Q: What does ωB97X-D3(BJ) give for the gas-phase reaction Ru(C2H5)Cp(CO)2 + HOSiH2OSiH2OH → Ru(OSiH2OSiH2OH)Cp(CO)2 + C2H6 (path: proton relay through the neighboring OH; second reactant: a molecular model of a pair of neighbouring silanols; surface modeled: silica)?
A: The molar entropy of the transition structure for elementary step 1 of 2 on the singlet PES relative to the separated reactants (298 K, 1 bar) is -203.3 J/(mol K) and the change in zero-point energy from the free reactants to the transition state of step 1 of 2 on the singlet surface is -7.2 kJ/mol.

Q: What does ωB97X-D3(BJ) give for the gas-phase reaction Pt(CH₃)₂(COD) + GeH₄ → PtH(CH₃)(COD) + GeH₃CH₃ (cod: 1,5-cyclooctadiene)?
A: The molar entropy of the transition structure for elementary step 1 of 2 on the singlet PES relative to the separated reactants (298 K, 1 bar) is -167.9 J/(mol K) and the change in zero-point energy from the free reactants to the transition state of step 1 of 2 on the singlet surface is 9.8 kJ/mol.

Q: What does ωB97X-D3(BJ) give for the reaction IrCl(CO)₃(g) + SiHCl₃(g) → Ir(SiCl₃)(CO)₃(g) + HCl(g)?
A: The molar entropy of the transition structure for elementary step 2 of 2 on the singlet PES relative to the separated reactants (298 K, 1 bar) is -172.9 J/(mol K) and the change in zero-point energy from the free reactants to the transition state of step 2 of 2 on the singlet surface is -8.5 kJ/mol.

Task: estimate the ωB97X-D3(BJ) result for the gas-phase ligand exchange Ir(Me-amd)(CO)2 + AlH3 → IrH(CO)2 + AlH2(Me-amd) (Me-amd: N,N'-dimethylacetamidinate).
Answer: molar entropy of the transition structure for elementary step 1 of 2 on the singlet PES relative to the separated reactants (298 K, 1 bar) -185.0 J/(mol K) and change in zero-point energy from the free reactants to the transition state of step 1 of 2 on the singlet surface 12.8 kJ/mol

Q: What does ωB97X-D3(BJ) give for the gas-phase ligand exchange Rh(C2H4)2(acac) + AlCl3 → Rh(C2H4)2Cl + Al(acac)Cl2 (acac: acetylacetonate)?
A: The molar entropy of the transition structure for elementary step 1 of 2 on the singlet PES relative to the separated reactants (298 K, 1 bar) is -175.0 J/(mol K) and the change in zero-point energy from the free reactants to the transition state of step 1 of 2 on the singlet surface is 0.5 kJ/mol.

Q: What does ωB97X-D3(BJ) give for the vapor-phase conversion of ReF₆ and AlH(CH₃)₂ into ReHF₅ and Al(CH₃)₂F by exchange of ligands?
A: The transition-state entropy at 298 K and 1 bar (relative to the separated reactants, doublet path, step 2 of 2) is -170.8 J/(mol K) and the zero-point contribution to the transition-state enthalpy (relative to the separated reactants, doublet path, step 2 of 2) is 15.0 kJ/mol.

Task: estimate the ωB97X-D3(BJ) result for the vapor-phase conversion of Co(CH₂CHCH₂)(CO)₃ and TiCl₄ into CoCl(CO)₃ and Ti(CH₂CHCH₂)Cl₃ by exchange of ligands.
Answer: molar entropy of the transition structure for elementary step 1 of 2 on the singlet PES relative to the separated reactants (298 K, 1 bar) -153.7 J/(mol K) and change in zero-point energy from the free reactants to the transition state of step 1 of 2 on the singlet surface -1.9 kJ/mol

Task: estimate the ωB97X-D3(BJ) result for the vapor-phase conversion of MoOF₄ and TiCl₄ into MoOClF₃ and TiCl₃F by exchange of ligands.
Answer: activation entropy ΔS‡ at 298 K and 1 bar relative to the separated reactants, singlet path -157.1 J/(mol K) and ΔZPE‡ (singlet path, relative to separated reactants) 2.0 kJ/mol

Q: What does ωB97X-D3(BJ) give for the gas-phase reaction Mo(CO)5 + SiH(OSiH3)3 → MoH(Si(OSiH3)3)(CO)5 (second reactant: a molecular model of a hydride; surface modeled: silica)?
A: The activation entropy ΔS‡ at 298 K and 1 bar relative to the separated reactants, singlet path is -186.7 J/(mol K) and the ΔZPE‡ (singlet path, relative to separated reactants) is 2.6 kJ/mol.

Task: estimate the ωB97X-D3(BJ) result for the gas-phase oxidative addition of CH₄ to IrCl₃ to form IrH(CH₃)Cl₃.
Answer: transition-state entropy at 298 K and 1 bar (relative to the separated reactants, triplet path) -141.3 J/(mol K) and zero-point contribution to the transition-state enthalpy (relative to the separated reactants, triplet path) -3.1 kJ/mol